Compound, Case, Functional, Mean in-plane Young's modulus of the sheet [N/m]
Bi2Te3, ultrathin sheet, GGA-PBE, 55.25